amorphous Si3N4 with 4.3 NH2 and 4.3 NH per nm², tetraisopropoxohafnium adsorbed, 2.33 nm² cell, gas at 10 Pa / transition-state theory on HSE06-D3(BJ)//r2SCAN+rVV10 (remark: not checked against measurements; one patch of a glass that a learned potential made; the slab has a lower form) / log10 of the equilibrium fractional coverage by the intact molecule at 250 °C, ignoring reactions: -0.2
coincidence interface of Al(111) with N-terminated TiN(111), 13:12 lattice match, 16.1° rotation, strains of -1.7% and -1.7% in TiN / DFT-PBEsol (remark: the same calculation in r2SCAN missed its lab check; an idealized interface; the clean interface may be only metastable) / work of adhesion: 4.35 J/m2 / separation energy of the interface, with interfacial atoms staying on their original sides: 4.67 J/m2
the gas-phase dissociative electron attachment e⁻ + GeMe3(NMe2) → GeMe2(NMe2) + CH3⁻ / r2SCAN-D4//ωB97X-D3(BJ) (remark: not checked against measurements) / thermochemical threshold Eth(0 K): 3.09 eV
amorphous InGaZnO4 of low density (5.24 g/cm³), O atom (bonded to 1 In, 1 Ga and 1 Zn; 2.86 Å from the defect) at interstitial H (charge -1; as H on metal; nearest metals Zn at 1.7 Å, Zn at 1.8 Å, In at 3.1 Å, In at 3.4 Å and Zn at 3.7 Å) / DFT (r2SCAN) (remark: such values missed their lab check; a learned potential made the glass; the structure isn't a minimum in HSE06; usually not the lowest form at this charge; includes a lasting rearrangement of the glass) / ¹⁷O quadrupolar coupling constant C_Q: 4.54 MHz / EFG asymmetry parameter η: 0.45
bare NiSi(010) surface, indexed in Pnma with b as the shortest axis, etch step CF4(g) → CF3 (on 1 Ni) + F (on 1 Si) (CF4 breaking its C-F bond), cell area 1.13 nm² / r2SCAN+rVV10 (remark: the surface is metastable, as it has a lower form) / interatomic F-C distance in the activated complex (bond cleaved by the reaction): 1.77 Å / lower limit of the imaginary vibrational frequency at the transition state: 679 cm⁻¹
Al3YN4 (Cm), point defect Si_{Al}, ordered alloy, Wyckoff position 2a, coordinated by 4 N at an average distance of 1.96 Å / DD-RSH-CAM (remark: this method missed its lab check) / (+1/−1) transition level above the valence band: 4.11 eV / (+1/−1) transition level below the conduction band: 0.16 eV
H2S adsorbate on the clean (100) surface of nickel, non-dissociative adsorption, θ = 1.04 nm⁻² / vdW-DF2 (remark: the same calculation in r2SCAN+rVV10 missed its lab check; at best metastable, as a reacted form is lower in r2SCAN+rVV10) / energy of adsorption, negative when adsorption is favorable: -0.51 eV
(100)-oriented germanium (2x1 reconstruction, each dimer atom passivated by one hydrogen atom), ordered monolayer of the alkyne C12H5F17 (Ge-H* + R-C≡CH → Ge-CH=CHR*, R = 1H,1H,2H,2H-perfluorodecyl), coverage 3.13 molecules nm⁻², 2 per surface cell / r2SCAN+rVV10 on rev-vdW-DF2 geometries (remark: not checked against measurements) / ΔE_rxn per molecule (vs uncoated surface + gas, negative if favourable): -2.80 eV
gas-phase dissociation InCl2(OEt) → InCl(OEt) + Cl / r2SCAN-D4//ωB97X-D3(BJ) (remark: not checked against measurements) / 0 K bond dissociation energy: 3.62 eV
ruthenium metal (P63/mmc), vacancy-mediated jump of one Ag solute atom into an adjacent vacant Ru site, 2.7 Å hop along (1, 1, 0) in fractional coordinates / DFT-PBEsol (remark: not checked against measurements) / saddle-point energy relative to the initial state: 1.48 eV
hydrogenated amorphous SiCN with 39 atomic percent hydrogen (simulated as Si36N22C28H54), reaction Si-C + NH3 → Si-NH2 + H-C of one molecule with one Si-C bond, precursor complex at one representative site, r(Si–C) = 1.9 Å, first shell of attacked Si: 1 N + 3 C, of leaving C: 1 H + 3 Si, at 104°, 110° and 121° from the C–Si bond / r2SCAN+rVV10 (remark: the glass is a bond-switching model) / d(Si–C) between the attacked and leaving atoms: 1.92 Å / d(Si–N) between the attacked atom and the N from the molecule: 2.10 Å / interatomic distance between the reacting molecule's N and the migrating H: 1.02 Å / distance between the leaving-group carbon and the transferring hydrogen: 2.83 Å
SF6 adsorbed on α-quartz SiO2(0001) with 9.7 geminal silanols per nm², coverage 0.70 per nm², intact / r2SCAN+rVV10 / net Bader charge of the adsorbate: -0.02 e / vacuum energy level shift on adsorption: -0.07 eV
the reaction hfac* → CF3CCHC(CF3)O* + O* on Al-terminated θ-CuAl2(001), hfac: hexafluoroacetylacetonate / optB88-vdW//rev-vdW-DF2 (remark: the same calculation in rev-vdW-DF2 missed its lab check; the surface itself rearranges) / barrier height from the adsorbed reactant to the transition state: 0.18 eV
initially bare Cu(110), after adsorbing 11.2 I per nm², reaction I(g) → I(surface), 0.72 nm² cell / r2SCAN+rVV10 (remark: this method missed its lab check; a rebuilt layer, which a real surface needn't reach) / cumulative average reaction energy up to this coverage, starting from zero: -2.44 eV
reaction Me-amd* + O* → CH3NC(CH3)NCH2* + OH* on Rh(111), Me-amd: N,N'-dimethylacetamidinate / optB88-vdW//rev-vdW-DF2 (remark: the same calculation in rev-vdW-DF2 missed its lab check) / activation energy relative to the separately adsorbed reactants: 1.26 eV
B2H6 on clean CoSi2(111) with a Si-Co-Si trilayer termination, coverage 0.91 per nm², reacted: split into B2H5 (on Co and Si) and H (on Co), 1 B-H bond opened / rev-vdW-DF2 (remark: not checked against measurements; other products may be lower) / reactive chemisorption energy, gas-phase reference (negative = exothermic): -0.92 eV
the gas-phase dissociative electron attachment e⁻ + SnCl2(AsH3) → SnCl(AsH3) + Cl⁻ / ωB97M-V//ωB97X-D3(BJ) (remark: not checked against measurements) / thermochemical threshold Eth(0 K): 0.41 eV
Ge-Ge bond cleavage in GeF3-GeH3 (a cluster model of germanium) by OH⁻ in aqueous solution, 3 extra explicit H2O, [etchant] = 1 M, associative pathway / ωB97M-V/C-PCM//B3LYP-D4 (remark: this method missed its lab check; no saddle was found, so a constrained structure stands in for it) / relative Gibbs energy of TS1 (Ge-O bond forming and H transfer, 25 °C, separated reactants taken as zero): 39.3 kJ/mol
amorphous In-Zn-O with In:Zn = 1:3, Zn atom (bonded to 4 O; 3.83 Å from the defect) at interstitial H (charge +1; as a hydroxyl; nearest metals Zn at 2.5 Å, Zn at 2.5 Å, Zn at 2.6 Å, Zn at 2.6 Å and Zn at 2.6 Å) / DFT (r2SCAN) (remark: such values missed their lab check; a learned potential made the glass; includes a lasting rearrangement of the glass) / ⁶⁷Zn NMR quadrupolar coupling parameter C_Q: 13.8 MHz / EFG asymmetry parameter η: 0.75
single In-for-Mo substitution 2.4 Å under the terminating Si plane of Mo3Si(110) / rev-vdW-DF2 (remark: this method missed its lab check on pure metals) / substitutional incorporation energy (In source: gaseous InH3 minus 3/2 H2, Mo sink: crystalline Mo): 0.64 eV / segregation energy relative to the equivalent site 4.1 Å below the surface (negative if this site is favored): -0.12 eV
polar Pca2₁ phase of HfO2 with 12.5 cat.% Ti, fully relaxed Hf28Ti4O64 supercell, one special quasi-random structure / hybrid DFT (HSE06) (remark: not checked against measurements) / orientationally averaged ε∞: 4.59
C (Fd-3m), Ni on C's site, net spin 0 μB at charge +2 and 1 μB at charge +1 / DD-r2SCAN / (+2/+1) double donor level above the valence band: 0.35 eV / (+2/+1) double donor level below the conduction band: 5.24 eV
In-Ga-Zn oxide (amorphous, 5:1:6 metal atomic ratio), Zn atom (bonded to 4 O; 2.14 Å from the defect) at an O vacancy (charge 0; the missing O was bonded to 1 In, 1 Ga and 2 Zn; nearest metals Ga at 1.5 Å, In at 2.0 Å, Zn at 2.1 Å, Zn at 2.8 Å and Zn at 2.9 Å) / LAK on r2SCAN geometries (remark: such values missed their lab check; a learned potential made the glass; the sign means little, as η is near 1) / ⁶⁷Zn NMR quadrupolar coupling parameter C_Q: -20.3 MHz
In-Ga-Zn oxide (amorphous, 4:1:1 metal atomic ratio), O atom (bonded to 2 In and 2 Zn; 3.53 Å from the defect) at interstitial H (charge +1; as a hydroxyl; nearest metals In at 2.3 Å, In at 2.6 Å, Zn at 2.6 Å, In at 2.6 Å and In at 2.8 Å) / DFT (r2SCAN) (remark: not checked against measurements; a learned potential made the glass; without the cell's charged background, about 0.2 eV higher per unit of positive charge; with the core hole its sign may differ) / O 1s binding energy shift without final-state effects, relative to the O average in the defect-free film: 0.54 eV / initial-state contribution to the O 1s binding energy shift, referenced to the same atom with no defect present: 0.21 eV